Computed values

Formula & Symmetry & System & Functional & Remark & Surface energy [J/m2] \\
\hline
Sc3Ir2In3 intermetallic & P-62m, No. 189 & (10-10) surface plane & r²SCAN & - & 1.3 \\
cubic BaSnO3 & Pm-3m & (100) surface & r2SCAN+rVV10 & - & 1.4 \\
protactinium chloride (PaCl5) & C2/c, No. 15 & (1 0 0) surface plane & r2SCAN+rVV10 & - & 0.1 \\
potassium copper hafnium sulfide (KCuHfS3) & Cmcm, No. 63 & (1 3 0) surface plane & r²SCAN & - & 0.4 \\
Mn9Fe4Ga11 & Cmmm & (120) surface & r²SCAN & - & 1.3 \\
lanthanum zirconium tantalum oxide (LaZrTa3O11) & P6322, No. 182 & (11-20) surface plane & r²SCAN & perhaps lowered by a distortion & 1.2 \\
neodymium magnesium iron oxide (NdMg2FeO6) & Pc, No. 7 & (0 1 0) surface plane & r²SCAN & - & 1.3 \\
ZnInAsSe(0 0 1) surface & P-4m2, No. 115 & - & r2SCAN+rVV10 & - & 0.6 \\
NdPt2In7 intermetallic & I4/mmm, No. 139 & (1 1 4) surface plane & r2SCAN+rVV10 & - & 1.2 \\
CaPtSi3 & I4mm & (100) surface & r²SCAN & - & 1.0 \\
Zn4MnSe4S & Imm2 & (100) surface & r²SCAN & - & 0.5 \\
gadolinium indium oxide (Gd3InO6) & R-3, No. 148 & (21-31) surface plane & r²SCAN & - & 1.2 \\
Sr2Bi intermetallic & I4/mmm, No. 139 & (1 0 1) surface plane & r2SCAN+rVV10 & - & 0.6 \\
ZnSnSbP(0 0 1) surface & I212121, No. 24 & - & r2SCAN+rVV10 & - & 0.7 \\
Be2SnGeP4(1 0 1) surface & I-4, No. 82 & - & r²SCAN & - & 1.1 \\
chalcopyrite CuGaS2(1 1 0) surface & - & - & r2SCAN+rVV10 & - & 0.7 \\
HfVW intermetallic & Imma, No. 74 & (1 1 2) surface plane & r²SCAN & - & 2.8 \\
orthoferrite SmFeO3(1 2 1) surface & Pnma, No. 62 & - & r²SCAN & - & 1.3 \\
H5As3O10(1 0 1) surface & P-1, No. 2 & - & r2SCAN+rVV10 & - & 0.6 \\
HgGa2O4 & Fd-3m & (100) surface & r²SCAN & - & 0.8 \\
Fe13Co3 & P4/mmm & (201) surface & r²SCAN & - & 2.7 \\
Be3Al2Si6O18 beryl(10-11) surface & - & - & r²SCAN & - & 1.7 \\
Fe5Co4Ge & C2/m & (001) surface & r²SCAN & - & 2.5 \\
indium titanium nitride (InTi4N3) & P63/mmc, No. 194 & (10-12) surface plane & r²SCAN & - & 1.9 \\
Dy4NiTl intermetallic & F-43m, No. 216 & (1 1 0) surface plane, non-spin-polarized & r²SCAN & - & 1.2 \\
NbCoSn half-Heusler(1 1 0) surface & - & non-spin-polarized & r²SCAN & - & 2.3 \\
HfFeAl intermetallic & Cmcm, No. 63 & (1 1 2) surface plane & r²SCAN & - & 2.3 \\
Fe13Ge3 & Pm-3m & (310) surface & r²SCAN & - & 2.0 \\
titanium arsenide (Ti5As3) & P63/mcm, No. 193 & (0001) surface plane & r²SCAN & - & 1.4 \\
gadolinium cadmium selenide (Gd2CdSe4) & Fd-3m, No. 227 & (3 1 0) surface plane & r²SCAN & - & 0.6 \\
Zr2IrAl3 intermetallic & P63/mmc, No. 194 & (11-20) surface plane & r²SCAN & - & 1.9 \\
C4N4Te(0 1 3) surface & P212121, No. 19 & - & r2SCAN+rVV10 & - & 0.2 \\